monoclinic CdIn2GeSbAs3 (Cm) | HSE06 | excess enthalpy over a mechanical mixture of I-42m CdIn2GeAs4 and I-42m CdIn2GeSb4: 14.49 meV per atom